Simulation summary

When the reaction B2H6 → H* + B2H5* (dissociative adsorption) on Cu(111) clean surface (0.88 nm² simulation cell) is calculated with transition-state theory on r²SCAN+rVV10 (remark: this method missed its lab check on barriers), the log10(rate/s⁻¹) per free site from the gas at 1 Torr, 100 °C is 2.3, the log10(rate/s⁻¹) per free site from the gas at 1 Torr, 200 °C is 2.2, the log10(rate/s⁻¹) per free site from the gas at 1 Torr, 300 °C is 2.3, the log10(rate/s⁻¹) per free site from the gas at 1 Torr, 400 °C is 2.3, the log₁₀ of the first-order rate constant for reaction from the adsorbed state, in s⁻¹, at 100 °C is 9.0 and the log₁₀ of the first-order rate constant for reaction from the adsorbed state, in s⁻¹, at 200 °C is 9.7.
We ran transition-state theory on r²SCAN+rVV10 on the etch step (*Ge)2GeF2 + H2O(g) → (*Ge)GeF2(OH) + *GeH (H2O breaking the Ge-Ge back bond; once the site has reacted with 1 HF) on hydrogen-passivated Ge(100)-2×1 surface with one hydrogen atom on each dimer atom (lateral cell size: 1.28 nm²) (remark: this method missed its lab check on barriers) and found that its log10(r/s⁻¹) for barrier crossing per vacant site from the gas at 1 Torr and 25 °C is -16.5, its log10(r/s⁻¹) for barrier crossing per vacant site from the gas at 1 Torr and 250 °C is -8.3, its log10(r/s⁻¹) for barrier crossing per vacant site from the gas at 1 Torr and 600 °C is -3.8, its base-10 logarithm of the first-order rate constant in s⁻¹ for reaction of the adsorbed reactant at 25 °C is -13.0, its base-10 logarithm of the first-order rate constant in s⁻¹ for reaction of the adsorbed reactant at 250 °C is -2.6 and its base-10 logarithm of the first-order rate constant in s⁻¹ for reaction of the adsorbed reactant at 600 °C is 3.0.
When the etch step (*Si)2(*SiH)Si(OCH3) + H2O(g) → (*Si)2Si(OCH3)(OH) + *SiH2 (H2O breaking the Si-Si dimer bond) on Si(100)-(2×1), with one H on each dimer atom (1.18 nm² cell) is calculated with transition-state theory on rev-vdW-DF2//r²SCAN+rVV10 (remark: r2SCAN+rVV10 missed its lab check on barriers), the log10(r/s⁻¹) for barrier crossing per vacant site from the gas at 1 Torr and 25 °C is -14.5, the log10(r/s⁻¹) for barrier crossing per vacant site from the gas at 1 Torr and 250 °C is -7.2, the log10(r/s⁻¹) for barrier crossing per vacant site from the gas at 1 Torr and 600 °C is -3.2, the base-10 logarithm of the first-order rate constant in s⁻¹ for reaction of the adsorbed reactant at 25 °C is -9.3, the base-10 logarithm of the first-order rate constant in s⁻¹ for reaction of the adsorbed reactant at 250 °C is -0.2 and the base-10 logarithm of the first-order rate constant in s⁻¹ for reaction of the adsorbed reactant at 600 °C is 4.7.
We ran transition-state theory on HSE06-D3(BJ)//r²SCAN+rVV10 on the etch step (*O)3Si(OH) + HCOOH(g) → (*O)2Si(OCHO)(OH) + *OH (HCOOH breaking the Si-O back bond) on OH-terminated SiO2(101) (α-cristobalite, single silanols, 4.9 OH nm⁻²) (lateral cell size: 1.63 nm²) (remark: r2SCAN+rVV10 missed its lab check on barriers) and found that its log10(r/s⁻¹) for barrier crossing per vacant site from the gas at 1 Torr and 250 °C is -8.6, its log10(r/s⁻¹) for barrier crossing per vacant site from the gas at 1 Torr and 600 °C is -4.9, its base-10 logarithm of the first-order rate constant in s⁻¹ for reaction of the adsorbed reactant at 25 °C is -16.3, its base-10 logarithm of the first-order rate constant in s⁻¹ for reaction of the adsorbed reactant at 250 °C is -4.2 and its base-10 logarithm of the first-order rate constant in s⁻¹ for reaction of the adsorbed reactant at 600 °C is 2.3.
We ran transition-state theory on rev-vdW-DF2//r²SCAN+rVV10 on the reaction O-H* + MoO2Cl2 → O-MoO2Cl* + HCl (first ligand exchange) on GaAs(110), with one OH on each top Ga and one H on each top As (1.35 nm² cell) (remark: r2SCAN+rVV10 missed its lab check on barriers; the products lie above the transition state) and found that its log10(rate/s⁻¹) per free site from the gas at 1 Torr, 300 °C is 3.8, its log10(rate/s⁻¹) per free site from the gas at 1 Torr, 400 °C is 3.1, its log₁₀ of the first-order rate constant for reaction from the adsorbed state, in s⁻¹, at 100 °C is 6.2, its log₁₀ of the first-order rate constant for reaction from the adsorbed state, in s⁻¹, at 200 °C is 7.6, its log₁₀ of the first-order rate constant for reaction from the adsorbed state, in s⁻¹, at 300 °C is 8.6 and its log₁₀ of the first-order rate constant for reaction from the adsorbed state, in s⁻¹, at 400 °C is 9.3.
We ran transition-state theory on HSE06-D3(BJ)//r²SCAN+rVV10 on the etch step (*N)2(*NH)Si(OH) + H2O(g) → (*N)2Si(OH)2···*NH2 (H2O adding across the Si-N back bond (to *NH), with a neighbouring group of the surface as the proton's relay) on β-Si3N4(0001) with 6.0 NH2 and 6.0 NH per nm² (1.50 nm² cell) (remark: r2SCAN+rVV10 missed its lab check on barriers) and found that its log10(r/s⁻¹) for barrier crossing per vacant site from the gas at 1 Torr and 25 °C is -26.5, its log10(r/s⁻¹) for barrier crossing per vacant site from the gas at 1 Torr and 250 °C is -14.7, its log10(r/s⁻¹) for barrier crossing per vacant site from the gas at 1 Torr and 600 °C is -8.3, its base-10 logarithm of the first-order rate constant in s⁻¹ for reaction of the adsorbed reactant at 25 °C is -24.6, its base-10 logarithm of the first-order rate constant in s⁻¹ for reaction of the adsorbed reactant at 250 °C is -9.4 and its base-10 logarithm of the first-order rate constant in s⁻¹ for reaction of the adsorbed reactant at 600 °C is -1.4.
When the reaction SiH2(g) + CH3* → CH2(SiH3)* (insertion in a surface bond) at a surface C atom at a step's edge on otherwise H-covered 4H-SiC(0001) with bilayer steps (a neighbouring C bears H, 2.62 nm² cell) is calculated with transition-state theory on r²SCAN+rVV10 (remark: not checked against measurements; a structure isn't fully relaxed), the log10(rate/s⁻¹) per free site from the gas at 1 Torr, 1100 °C is 1.4, the log10(rate/s⁻¹) per free site from the gas at 1 Torr, 1350 °C is 1.7 and the log10(rate/s⁻¹) per free site from the gas at 1 Torr, 1600 °C is 1.9.
We ran transition-state theory on rev-vdW-DF2//r²SCAN+rVV10 on the reaction Si2H6(g) → Si2H5* + H* (dissociative adsorption; Si2H5 goes to the Ge atom and H to the Si atom) at two neighbouring rebonded atoms at a step's foot (bare Si and bare Ge) on otherwise H-passivated Si(001)-2×1 surface with rebonded SB steps (4.73 nm² simulation cell) (remark: r2SCAN+rVV10 missed its lab check on barriers) and found that its log10(rate/s⁻¹) per free site from the gas at 1 Torr, 800 °C is 4.6, its log10(rate/s⁻¹) per free site from the gas at 1 Torr, 1000 °C is 4.2, its log₁₀ of the first-order rate constant for reaction from the adsorbed state, in s⁻¹, at 400 °C is 11.6, its log₁₀ of the first-order rate constant for reaction from the adsorbed state, in s⁻¹, at 600 °C is 11.8, its log₁₀ of the first-order rate constant for reaction from the adsorbed state, in s⁻¹, at 800 °C is 11.8 and its log₁₀ of the first-order rate constant for reaction from the adsorbed state, in s⁻¹, at 1000 °C is 11.9.
When the etch step ClF3(g) → ClF2 (on 1 O) + F (on 1 Mo) (ClF3 breaking its Cl-F bond) on MoO3(010) (α phase, bare surface) (in-plane supercell area: 1.29 nm2) is calculated with transition-state theory on rev-vdW-DF2//r²SCAN+rVV10 (remark: not checked against measurements; the slab may be too thin), the log10(rate/s⁻¹) per free site, from the gas at 1 Torr and 25 °C is -4.2, the log10(rate/s⁻¹) per free site, from the gas at 1 Torr and 250 °C is -2.3, the log10(rate/s⁻¹) per free site, from the gas at 1 Torr and 600 °C is -1.1, the log10 of the first-order rate constant in s⁻¹ for reaction of the adsorbed reactant at 25 °C is 3.7 and the log10 of the first-order rate constant in s⁻¹ for reaction of the adsorbed reactant at 250 °C is 6.9.
We ran transition-state theory on ωB97M-V//r²SCAN+rVV10 on the ligand transfer F* + SiCl4 → Cl* + SiFCl3, which hands Cl to a top Zr atom (originally bonded to 5 F and 3 O) on fluorine-terminated m-ZrO2(-111) with a F surface density of 18.0 nm⁻² (in-plane supercell area: 1.33 nm2) (remark: r2SCAN+rVV10 missed its lab check on barriers; a higher saddle may lie on the way; the starting site has a lower form; the surface is metastable, as it has a lower form) and found that its log10(rate/s⁻¹) per free site, from the gas at 1 Torr and 150 °C is -4.3, its log10(rate/s⁻¹) per free site, from the gas at 1 Torr and 250 °C is -3.4, its log10(rate/s⁻¹) per free site, from the gas at 1 Torr and 350 °C is -2.7, its log10 of the first-order rate constant in s⁻¹ for reaction of the adsorbed reactant at 150 °C is 1.3, its log10 of the first-order rate constant in s⁻¹ for reaction of the adsorbed reactant at 250 °C is 3.2 and its log10 of the first-order rate constant in s⁻¹ for reaction of the adsorbed reactant at 350 °C is 4.5.
We ran transition-state theory on ωB97M-V//r²SCAN+rVV10 on the reaction O-H* + MoO2Cl2 → O-MoO2Cl* + HCl (first ligand exchange) on GaN(0001), with OH on three in four of the top Ga atoms and H2O on the rest (1.05 nm² cell) (remark: r2SCAN+rVV10 missed its lab check on barriers; a higher saddle may lie on the way; a lower path may exist; other bonds change too; the polar slab has an unscreened field) and found that its log10(rate/s⁻¹) per free site from the gas at 1 Torr, 200 °C is -6.5, its log10(rate/s⁻¹) per free site from the gas at 1 Torr, 300 °C is -5.4, its log10(rate/s⁻¹) per free site from the gas at 1 Torr, 400 °C is -4.6, its log₁₀ of the first-order rate constant for reaction from the adsorbed state, in s⁻¹, at 100 °C is -10.4, its log₁₀ of the first-order rate constant for reaction from the adsorbed state, in s⁻¹, at 200 °C is -5.4 and its log₁₀ of the first-order rate constant for reaction from the adsorbed state, in s⁻¹, at 300 °C is -2.1.